alpha-cristobalite SiO2 (101) surface carrying 4.9 × 10¹⁴ single silanols/cm², band of the bend of OH bonded to Si (mixed with the Si-O stretch of OH bonded to Si; motion of the slab's own bonds; the higher in wavenumber of 2 such; 2 modes per cell) at the reacting site after the step Y-O-H* + HfCl4 → Y-O-HfCl3* + HCl (earlier: YCp3 binds at O-H and loses Cp as CpH, then H2O replaces the grafted group's Cp with OH, releasing CpH (twice)), cell covering 1.6 square nanometres; r²SCAN+rVV10 (remark: one OH had gained or lost an atom beforehand, which the equation doesn't show; the product may have lower forms); relative weight of the specified vibration in the band: 52 %
Si(001)-(2×1) slab with the remaining surface sites passivated by hydrogen, band of the rock of GeH3 bonded to Ge (2 modes per cell) at the reacting site after the step Ge2H6(g) → Ge2H5* + H* (at the two atoms of one dimer (bare Ge and bare Ge)), cell covering 2.4 square nanometres; r²SCAN+rVV10 (remark: the product may have lower forms); relative weight of the specified vibration in the band: 79 %
clean (111) surface of iridium, band of the bend of IrH bonded to 9 Ir and Si (mixed with the rock of SiH2 bonded to three Ir; symmetric Ir-Si stretch of SiH2 bonded to three Ir; 2 modes per cell) at the reacting site before the step SiH3* → SiH2* + H* (earlier: SiH4 dissociates at its bond to H), cell covering 1.0 square nanometres; r²SCAN+rVV10 (remark: one H had left the Si atom beforehand, which the equation doesn't show); relative weight of the specified vibration in the band: 47 %
α-Al2O3(0001) (hydroxylated, bridging OH: 15.3 nm⁻²), band of the symmetric Al-O stretch of OH bonded to two Al and Ru (mixed with the Al-O stretch of O bonded to two Al and Ru; one mode per cell) at the reacting site after the step O-H* + RuCp2 → O-Ru(C5H5)* + CpH, cell covering 1.4 square nanometres; r²SCAN+rVV10 (remark: the product may have lower forms; less sure, as it couples to atoms that were held); relative weight of the specified vibration in the band: 54 %
amorphous InGaZnO4 surface carrying 6.9 × 10¹⁴ OH/cm², band of the bend of OH bonded to Al and In (the higher in wavenumber of 2 such; one mode per cell) at the reacting site after the step O-H* + AlMe3 → O-AlMe2* + CH4, cell covering 1.2 square nanometres; r²SCAN+rVV10 (remark: one small patch, and a learned potential made the glass; the product may have lower forms); relative weight of the specified vibration in the band: 69 %
bare Mo(110), band of the rock of NH2 bonded to two Mo (mixed with the twist of NH2 bonded to two Mo; 2 modes per cell) at the reacting site after the step N2H4 → NH2* + NH2* (N2H4 dissociates at its N-N bond), 1.1 nm² cell; r²SCAN+rVV10 (remark: the product may have lower forms); relative weight of the specified vibration in the band: 74 %
hydroxylated monoclinic HfO2(001) slab carrying 7.6 bridging OH groups per square nanometer, band of the bend of OH bonded to two Hf and Mo (mixed with the bend of OH bonded to two Hf; the higher in wavenumber of 2 such; one mode per cell) at the reacting site after the step O-H* + MoO2Cl2 → O-MoO2Cl* + HCl, cell covering 1.1 square nanometres; r²SCAN+rVV10 (remark: the product may have lower forms); relative weight of the specified vibration in the band: 74 %
(0001) face of beta-Si3N4 carrying 6.0 NH2 sites and 6.0 NH sites per nm², band of the bend of NH bonded to Hf and Si (mixed with the motion of the slab's own bonds; one mode per cell) at the reacting site before the step N-Hf(NH2)(NMe2)2* + NH3 → N-Hf(NH2)2(NMe2)* + HNMe2 (earlier: Hf(NMe2)4 binds at N-H and loses NMe2 as HNMe2, then NH3 replaces the grafted group's NMe2 with NH2, releasing HNMe2), cell covering 1.5 square nanometres; r²SCAN+rVV10; relative weight of the specified vibration in the band: 42 %
clean (111) surface of aluminum, band of the bend of CH bonded to two C (the 5th highest in wavenumber of 6 such; 3 modes per cell) at the reacting site after the step RuCp2 → Ru(C5H5)* + C5H5*, cell covering 1.1 square nanometres; r²SCAN+rVV10 (remark: the product may have lower forms); relative weight of the specified vibration in the band: 73 %
4H-SiC(0001) surface with each topmost Si atom terminated by one OH group, band of the torsion of OH bonded to Si (mixed with the motion of the slab's own bonds; 2 modes per cell) at the reacting site before the step O-H* + MoO2Cl2 → O-MoO2Cl* + HCl, cell covering 1.0 square nanometres; r²SCAN+rVV10 (remark: an idealized termination; less sure, as it couples to atoms that were held); relative weight of the specified vibration in the band: 75 %
clean (110) surface of tantalum, band of the bend of CH bonded to two C and two Ta (mixed with the C-C stretch of CH bonded to two C and two Ta; the 3rd highest in wavenumber of 9 such; one mode per cell) at the reacting site after the step RuCp2 → Ru(C5H5)* + C5H5*, cell covering 1.2 square nanometres; r²SCAN+rVV10 (remark: the product may have lower forms); relative weight of the specified vibration in the band: 74 %
Ru(0001), with a quarter layer of O in hcp hollows (2×2), band of the umbrella of CH3 bonded to C (one mode per cell) at the reacting site after the step Pt(MeCp)Me3 → Pt(MeCp)Me2* + Me*, 1.0 nm² cell; r²SCAN+rVV10 (remark: the product may have lower forms); relative weight of the specified vibration in the band: 79 %
bare Co(0001), band of the bend of CH bonded to two C and Co (mixed with the bend of CH bonded to two C; the 2nd highest in wavenumber of 3 such; 2 modes per cell) at the reacting site after the step aniline → NHPh* + H* (aniline dissociates at a bond to H), 0.8 nm² cell; r²SCAN+rVV10 (remark: the product may have lower forms); relative weight of the specified vibration in the band: 37 %
clean (110) surface of tungsten, band of the rock of CH2 bonded to C and Ru (mixed with the rock of CH3 bonded to C; twist of CH2 bonded to C and Ru; the lower in wavenumber of 2 such; one mode per cell) at the reacting site after the step Ru(dmbd)(CO)3 → Ru(dmbd)(CO)2* + CO* (dmbd = 2,3-dimethylbutadiene), cell covering 1.1 square nanometres; r²SCAN+rVV10 (remark: the product may have lower forms); relative weight of the specified vibration in the band: 52 %
bare AlN(10-10), band of the symmetric Si-C stretch of CH3 bonded to Si (mixed with the Al-N stretch of N bonded to three Al and Si; skeletal bend at Al bonded to four N; the higher in wavenumber of 2 such; one mode per cell) at the reacting site after the step SiMe3(NMe2) → SiMe3* + NMe2*, cell covering 0.9 square nanometres; r²SCAN+rVV10 (remark: the product may have lower forms; less sure, as it couples to atoms that were held); relative weight of the specified vibration in the band: 22 %
clean (111) surface of rhodium, band of the bend of CH bonded to two C and Rh (mixed with the bend of CH bonded to two C and Ru; the 6th highest in wavenumber of 6 such; 4 modes per cell) at the reacting site after the step RuCp2 → Ru(C5H5)* + C5H5*, cell covering 1.0 square nanometres; r²SCAN+rVV10 (remark: the product may have lower forms); relative weight of the specified vibration in the band: 73 %